Q: What does PBE0-D3(BJ) give for the gas-phase reaction Y(iPrCp)3 → Y(iPrCp)2 + iPrCp?
A: The shortest Y-C distance to the leaving ligand in the reactant is 2.645 Å, the longest Y-C distance to the leaving ligand in the reactant is 2.720 Å, the total Wiberg-Mayer bond order to the leaving ligand is 0.98, the Bader charge on the leaving ligand in the reactant is -0.65 e and the electronic dissociation energy to unrelaxed fragments is 437 kJ/mol.